Relaxed structures from a DFT study of cyclo[CH2CH2CH2CH2CH2CH2] adsorbed on Mo/Si-terminated tetragonal MoSi2(110)

They can include metastable forms and reference structures, such as a clean host or a free molecule. Learned potentials proposed many of the starting structures, and made any amorphous part.

A slab (C6H12Mo28Si56), relaxed in rev-vdW-DF2 with the first 42 atoms held:
102
Lattice="12.0174 0 0 -6.0044 10.4182 0 0 0 27.5" pbc="T T F"
Si 10.746 0.245 6
Mo 8.155 0.744 6
Si 5.564 1.243 6
Si 3.021 1.733 6
Mo 0.43 2.232 6
Si 9.857 2.732 6
Si 7.314 3.222 6
Mo 4.723 3.721 6
Si 2.132 4.22 6
Si -0.411 4.71 6
Mo -3.002 5.209 6
Si 6.424 5.708 6
Si 3.881 6.198 6
Mo 1.29 6.697 6
Si -1.301 7.197 6
Si -3.844 7.686 6
Mo 5.583 8.186 6
Si 2.992 8.685 6
Si 0.449 9.175 6
Mo -2.142 9.674 6
Si -4.733 10.173 6
Mo 0 0 8.273
Si 9.426 0.499 8.273
Si 6.884 0.989 8.273
Mo 4.293 1.488 8.273
Si 1.702 1.988 8.273
Si -0.841 2.477 8.273
Mo 8.585 2.977 8.273
Si 5.994 3.476 8.273
Si 3.451 3.966 8.273
Mo 0.86 4.465 8.273
Si -1.731 4.964 8.273
Si 7.744 5.454 8.273
Mo 5.153 5.953 8.273
Si 2.562 6.452 8.273
Si 0.019 6.942 8.273
Mo -2.572 7.441 8.273
Si 6.854 7.941 8.273
Si 4.312 8.431 8.273
Mo 1.721 8.93 8.273
Si -0.871 9.429 8.273
Si -3.413 9.919 8.273
Mo 8.152 0.744 10.516
Mo 0.428 2.225 10.525
Mo 4.722 3.72 10.516
Mo -3.002 5.209 10.517
Mo 1.291 6.698 10.517
Mo 5.585 8.193 10.524
Mo -2.141 9.674 10.519
Si 10.743 0.245 10.568
Si 5.564 1.244 10.571
Si 3.022 1.734 10.57
Si 9.855 2.732 10.568
Si 7.312 3.223 10.569
Si 2.131 4.22 10.568
Si -0.411 4.71 10.569
Si 6.424 5.707 10.568
Si 3.881 6.197 10.569
Si -1.3 7.196 10.57
Si -3.842 7.686 10.57
Si 2.99 8.684 10.567
Si 0.448 9.174 10.57
Si -4.729 10.172 10.568
Mo 4.292 1.491 12.723
Mo 8.584 2.978 12.722
Mo 0.86 4.463 12.721
Mo 5.153 5.954 12.72
Mo -2.571 7.439 12.724
Mo 1.72 8.928 12.721
Mo 6.009 10.417 12.739
Si 9.392 0.502 12.81
Si 6.908 0.986 12.832
Si 1.682 1.999 12.825
Si -0.819 2.489 12.819
Si 5.969 3.477 12.825
Si 3.476 3.966 12.828
Si -1.755 4.965 12.828
Si 7.768 5.454 12.827
Si 2.536 6.452 12.831
Si 0.044 6.939 12.826
Si 6.832 7.93 12.823
Si 4.329 8.415 12.813
Si -0.894 9.432 12.829
Si -3.382 9.915 12.823
H 11.641 0.037 14.794
H 9.883 1.644 15.683
H 3.464 9.454 15.655
H -4.821 10.2 15.693
C -5.9 10.369 15.823
H 5.622 8.257 15.932
H 0.286 2.108 15.978
C -0.18 1.275 16.53
C 5.435 9.182 16.503
C 10.332 1.506 16.687
C 3.931 9.424 16.66
H 10.147 2.443 17.238
H 3.464 8.58 17.192
C 9.647 0.326 17.383
H 8.559 0.497 17.438
H 0.299 1.245 17.526
H 5.895 9.042 17.499
H 10.01 0.257 18.425

A slab (C6H12Mo28Si56), relaxed in rev-vdW-DF2 with the first 42 atoms held:
102
Lattice="12.0174 0 0 -6.0044 10.4182 0 0 0 27.5" pbc="T T F"
Si 10.746 0.245 6
Mo 8.155 0.744 6
Si 5.564 1.243 6
Si 3.021 1.733 6
Mo 0.43 2.232 6
Si 9.857 2.732 6
Si 7.314 3.222 6
Mo 4.723 3.721 6
Si 2.132 4.22 6
Si -0.411 4.71 6
Mo -3.002 5.209 6
Si 6.424 5.708 6
Si 3.881 6.198 6
Mo 1.29 6.697 6
Si -1.301 7.197 6
Si -3.844 7.686 6
Mo 5.583 8.186 6
Si 2.992 8.685 6
Si 0.449 9.175 6
Mo -2.142 9.674 6
Si -4.733 10.173 6
Mo 0 0 8.273
Si 9.426 0.499 8.273
Si 6.884 0.989 8.273
Mo 4.293 1.488 8.273
Si 1.702 1.988 8.273
Si -0.841 2.477 8.273
Mo 8.585 2.977 8.273
Si 5.994 3.476 8.273
Si 3.451 3.966 8.273
Mo 0.86 4.465 8.273
Si -1.731 4.964 8.273
Si 7.744 5.454 8.273
Mo 5.153 5.953 8.273
Si 2.562 6.452 8.273
Si 0.019 6.942 8.273
Mo -2.572 7.441 8.273
Si 6.854 7.941 8.273
Si 4.312 8.431 8.273
Mo 1.721 8.93 8.273
Si -0.871 9.429 8.273
Si -3.413 9.919 8.273
Mo 8.157 0.752 10.525
Mo 0.431 2.232 10.518
Mo 4.72 3.721 10.517
Mo 9.014 5.202 10.524
Mo 1.29 6.697 10.516
Mo 5.583 8.186 10.517
Mo -2.142 9.675 10.517
Si 10.747 0.244 10.571
Si 5.563 1.242 10.568
Si 3.02 1.733 10.57
Si 9.861 2.731 10.567
Si 7.311 3.222 10.569
Si 2.132 4.221 10.571
Si -0.41 4.711 10.57
Si 6.423 5.709 10.568
Si 3.88 6.199 10.569
Si -1.301 7.197 10.568
Si -3.843 7.687 10.568
Si 2.992 8.684 10.568
Si 0.449 9.174 10.569
Si -4.732 10.172 10.57
Mo 4.292 1.486 12.722
Mo 8.583 2.978 12.739
Mo 0.86 4.468 12.723
Mo 5.152 5.955 12.722
Mo -2.572 7.44 12.72
Mo 1.72 8.931 12.721
Mo -6.003 10.416 12.724
Si 9.403 0.49 12.825
Si 6.902 0.976 12.819
Si 1.679 1.991 12.829
Si -0.809 2.475 12.822
Si 5.961 3.48 12.814
Si 3.476 3.963 12.832
Si -1.749 4.977 12.822
Si 7.767 5.466 12.816
Si 2.537 6.454 12.826
Si 0.044 6.943 12.828
Si 6.83 7.942 12.829
Si 4.336 8.43 12.827
Si -0.896 9.429 12.83
Si -3.389 9.916 12.825
H 8.256 3.087 14.8
H 5.983 2.398 15.715
H 9.781 2.64 15.682
H 6.742 4.927 15.681
C 8.736 2.955 15.824
H -2.81 5.072 15.934
H 7.967 0.931 15.981
C 7.914 1.883 16.538
C 8.644 4.317 16.508
C 6.459 2.326 16.712
C 7.186 4.751 16.681
H 7.136 5.715 17.214
H 5.893 1.562 17.27
C 6.362 3.686 17.412
H 8.37 1.699 17.528
H 5.309 4.004 17.481
H 9.13 4.242 17.499
H 6.733 3.588 18.449

A slab (C6H12Mo28Si56), relaxed in rev-vdW-DF2 with the first 42 atoms held:
102
Lattice="12.0174 0 0 -6.0044 10.4182 0 0 0 27.5" pbc="T T F"
Si 10.746 0.245 6
Mo 8.155 0.744 6
Si 5.564 1.243 6
Si 3.021 1.733 6
Mo 0.43 2.232 6
Si 9.857 2.732 6
Si 7.314 3.222 6
Mo 4.723 3.721 6
Si 2.132 4.22 6
Si -0.411 4.71 6
Mo -3.002 5.209 6
Si 6.424 5.708 6
Si 3.881 6.198 6
Mo 1.29 6.697 6
Si -1.301 7.197 6
Si -3.844 7.686 6
Mo 5.583 8.186 6
Si 2.992 8.685 6
Si 0.449 9.175 6
Mo -2.142 9.674 6
Si -4.733 10.173 6
Mo 0 0 8.273
Si 9.426 0.499 8.273
Si 6.884 0.989 8.273
Mo 4.293 1.488 8.273
Si 1.702 1.988 8.273
Si -0.841 2.477 8.273
Mo 8.585 2.977 8.273
Si 5.994 3.476 8.273
Si 3.451 3.966 8.273
Mo 0.86 4.465 8.273
Si -1.731 4.964 8.273
Si 7.744 5.454 8.273
Mo 5.153 5.953 8.273
Si 2.562 6.452 8.273
Si 0.019 6.942 8.273
Mo -2.572 7.441 8.273
Si 6.854 7.941 8.273
Si 4.312 8.431 8.273
Mo 1.721 8.93 8.273
Si -0.871 9.429 8.273
Si -3.413 9.919 8.273
Mo 8.155 0.744 10.517
Mo 0.431 2.233 10.516
Mo 4.724 3.728 10.525
Mo -3 5.209 10.517
Mo 1.289 6.697 10.518
Mo 5.581 8.178 10.524
Mo -2.143 9.673 10.517
Si 10.746 0.245 10.568
Si 5.564 1.243 10.568
Si 3.021 1.732 10.568
Si 9.857 2.731 10.569
Si 7.315 3.221 10.569
Si 2.13 4.219 10.569
Si -0.412 4.709 10.571
Si 6.427 5.708 10.569
Si 3.877 6.199 10.567
Si -1.3 7.197 10.57
Si -3.842 7.687 10.568
Si 2.99 8.685 10.57
Si 0.449 9.175 10.57
Si -4.733 10.174 10.569
Mo 4.292 1.489 12.721
Mo 8.586 2.975 12.723
Mo 0.86 4.462 12.723
Mo 5.153 5.953 12.739
Mo -2.572 7.443 12.721
Mo 1.719 8.932 12.723
Mo 6.012 10.416 12.72
Si 9.402 0.499 12.827
Si 6.908 0.989 12.828
Si 1.676 1.986 12.828
Si -0.817 2.475 12.825
Si 5.971 3.465 12.822
Si 3.469 3.952 12.822
Si -1.756 4.968 12.832
Si 7.776 5.452 12.818
Si 2.529 6.456 12.821
Si 0.042 6.939 12.829
Si 6.835 7.954 12.817
Si 4.333 8.441 12.822
Si -0.896 9.431 12.825
Si -3.389 9.918 12.831
H 5.464 5.958 14.8
H 3.849 5.909 15.636
H 7.36 7.354 15.727
H 7.458 4.716 15.762
C 4.934 5.95 15.809
H 5.006 8.117 15.924
H 5.161 3.798 15.971
C 5.439 4.705 16.534
C 5.347 7.244 16.506
C 6.954 4.766 16.747
C 6.862 7.296 16.716
H 7.294 3.884 17.313
H 7.142 8.215 17.256
H 4.928 4.642 17.512
C 7.372 6.057 17.458
H 4.833 7.292 17.484
H 8.469 6.097 17.555
H 6.963 6.054 18.485

A slab (C6H12Mo28Si56), relaxed in rev-vdW-DF2 with the first 42 atoms held:
102
Lattice="12.0174 0 0 -6.0044 10.4182 0 0 0 27.5" pbc="T T F"
Si 10.746 0.245 6
Mo 8.155 0.744 6
Si 5.564 1.243 6
Si 3.021 1.733 6
Mo 0.43 2.232 6
Si 9.857 2.732 6
Si 7.314 3.222 6
Mo 4.723 3.721 6
Si 2.132 4.22 6
Si -0.411 4.71 6
Mo -3.002 5.209 6
Si 6.424 5.708 6
Si 3.881 6.198 6
Mo 1.29 6.697 6
Si -1.301 7.197 6
Si -3.844 7.686 6
Mo 5.583 8.186 6
Si 2.992 8.685 6
Si 0.449 9.175 6
Mo -2.142 9.674 6
Si -4.733 10.173 6
Mo 0 0 8.273
Si 9.426 0.499 8.273
Si 6.884 0.989 8.273
Mo 4.293 1.488 8.273
Si 1.702 1.988 8.273
Si -0.841 2.477 8.273
Mo 8.585 2.977 8.273
Si 5.994 3.476 8.273
Si 3.451 3.966 8.273
Mo 0.86 4.465 8.273
Si -1.731 4.964 8.273
Si 7.744 5.454 8.273
Mo 5.153 5.953 8.273
Si 2.562 6.452 8.273
Si 0.019 6.942 8.273
Mo -2.572 7.441 8.273
Si 6.854 7.941 8.273
Si 4.312 8.431 8.273
Mo 1.721 8.93 8.273
Si -0.871 9.429 8.273
Si -3.413 9.919 8.273
Mo 8.154 0.744 10.518
Mo 0.428 2.225 10.524
Mo 4.722 3.72 10.517
Mo -3.002 5.209 10.517
Mo 1.291 6.698 10.516
Mo 5.584 8.193 10.525
Mo -2.14 9.674 10.517
Si 10.742 0.246 10.567
Si 5.565 1.244 10.57
Si 3.022 1.734 10.567
Si 9.855 2.732 10.571
Si 7.313 3.222 10.57
Si 2.132 4.221 10.569
Si -0.411 4.71 10.568
Si 6.424 5.708 10.569
Si 3.881 6.198 10.568
Si -1.3 7.196 10.569
Si -3.842 7.686 10.569
Si 2.991 8.684 10.57
Si 0.448 9.174 10.571
Si -4.73 10.173 10.569
Mo 0.002 0 12.74
Mo 4.292 1.49 12.721
Mo 8.583 2.978 12.723
Mo 0.86 4.463 12.721
Mo 5.152 5.955 12.721
Mo -2.571 7.44 12.722
Mo 1.72 8.927 12.723
Si 9.394 0.502 12.823
Si 6.906 0.986 12.829
Si 1.683 2.001 12.816
Si -0.819 2.487 12.824
Si 5.969 3.478 12.825
Si 3.476 3.966 12.83
Si -1.755 4.964 12.827
Si 7.768 5.453 12.828
Si 2.536 6.451 12.828
Si 0.043 6.941 12.825
Si 6.831 7.929 12.82
Si 4.33 8.418 12.824
Si -0.895 9.432 12.832
Si -3.381 9.916 12.813
H -5.665 10.371 14.801
H 10.778 0.123 15.685
H 2.446 1.061 15.688
H -3.834 8.851 15.704
C 11.863 0.01 15.827
H 0.228 2.144 15.95
H 5.787 8.263 15.971
C 0.457 1.226 16.518
C 6.204 9.117 16.531
C 1.97 1.063 16.688
C -4.3 8.962 16.703
H 2.389 1.928 17.227
H -4.072 8.036 17.255
C -3.684 10.175 17.409
H -0.019 1.337 17.51
H 5.715 9.118 17.523
H -2.59 10.06 17.476
H -4.061 10.221 18.448

A slab (C6H12Mo28Si56), relaxed in rev-vdW-DF2 with the first 42 atoms held:
102
Lattice="12.0174 0 0 -6.0044 10.4182 0 0 0 27.5" pbc="T T F"
Si 10.746 0.245 6
Mo 8.155 0.744 6
Si 5.564 1.243 6
Si 3.021 1.733 6
Mo 0.43 2.232 6
Si 9.857 2.732 6
Si 7.314 3.222 6
Mo 4.723 3.721 6
Si 2.132 4.22 6
Si -0.411 4.71 6
Mo -3.002 5.209 6
Si 6.424 5.708 6
Si 3.881 6.198 6
Mo 1.29 6.697 6
Si -1.301 7.197 6
Si -3.844 7.686 6
Mo 5.583 8.186 6
Si 2.992 8.685 6
Si 0.449 9.175 6
Mo -2.142 9.674 6
Si -4.733 10.173 6
Mo 0 0 8.273
Si 9.426 0.499 8.273
Si 6.884 0.989 8.273
Mo 4.293 1.488 8.273
Si 1.702 1.988 8.273
Si -0.841 2.477 8.273
Mo 8.585 2.977 8.273
Si 5.994 3.476 8.273
Si 3.451 3.966 8.273
Mo 0.86 4.465 8.273
Si -1.731 4.964 8.273
Si 7.744 5.454 8.273
Mo 5.153 5.953 8.273
Si 2.562 6.452 8.273
Si 0.019 6.942 8.273
Mo -2.572 7.441 8.273
Si 6.854 7.941 8.273
Si 4.312 8.431 8.273
Mo 1.721 8.93 8.273
Si -0.871 9.429 8.273
Si -3.413 9.919 8.273
Mo 8.154 0.743 10.516
Mo 0.43 2.233 10.516
Mo 4.723 3.722 10.516
Mo -3 5.217 10.524
Mo 1.291 6.698 10.519
Mo 5.581 8.186 10.518
Mo -2.144 9.666 10.525
Si 10.745 0.246 10.569
Si 5.564 1.244 10.568
Si 3.021 1.734 10.567
Si 9.856 2.731 10.568
Si 7.313 3.221 10.568
Si 2.132 4.219 10.57
Si -0.41 4.71 10.57
Si 6.422 5.708 10.568
Si 3.88 6.198 10.57
Si -1.297 7.196 10.567
Si -3.847 7.688 10.57
Si 2.992 8.686 10.57
Si 0.45 9.176 10.57
Si -4.735 10.174 10.568
Mo 0 0.002 12.722
Mo 4.292 1.487 12.72
Mo 8.585 2.978 12.72
Mo 0.86 4.463 12.723
Mo 5.152 5.95 12.722
Mo -2.577 7.443 12.741
Mo 1.72 8.934 12.723
Si 9.401 0.502 12.825
Si 6.908 0.99 12.829
Si 1.677 1.99 12.827
Si -0.818 2.477 12.827
Si 5.968 3.475 12.83
Si 3.475 3.963 12.825
Si -1.756 4.952 12.823
Si 7.76 5.439 12.817
Si 2.538 6.455 12.829
Si 0.051 6.941 12.824
Si 6.817 7.944 12.822
Si 4.335 8.428 12.83
Si -0.889 9.444 12.821
Si -3.393 9.935 12.817
H -2.956 7.742 14.752
H -1.656 6.721 15.541
C -2.521 7.377 15.735
H 8.13 5.696 15.878
H -1.266 9.134 15.972
C -3.623 6.6 16.453
H 7.483 7.225 16.502
C -2.081 8.618 16.508
H -2.926 9.331 16.559
H -2.329 5.52 17.807
C -3.177 6.228 17.87
H -0.736 7.607 17.865
C -1.643 8.236 17.926
H 8.027 5.699 18.393
H -1.361 9.141 18.489
C -2.743 7.465 18.661
H -3.616 8.128 18.804
H -2.4 7.175 19.667
